DFT results

compound & symmetry & system & method & density of states within about 0.4 eV of the Fermi level [states/eV per atom] \\
\hline
Cu5PdBaP2 & P4/mmm, No. 123 & - & DFT (PBEsol) & 0.369 \\
Sn3PtS5Te3 & Cm & neutral Sn vacancy (site 3 of 3), 24-atom cell & HSE06+D3(BJ) & 0.133 \\